| Compound | Space group | Method | Result |
|---|---|---|---|
| CdZn intermetallic | No. 227 | r²SCAN | density of states within about 0.2 eV of the Fermi level 0.330 states/eV per atom; mean Fermi velocity 16.10 10⁵ m/s; Drude plasma energy (mean over directions) 10.89 eV; resistivity times mean free path, ρλ (mean over directions) 6.575 10⁻¹⁶ Ω m² |
| L21 YPd2Sn | - | LDA | density of states within about 0.2 eV of the Fermi level 0.505 states/eV per atom; mean Fermi velocity 5.066 10⁵ m/s |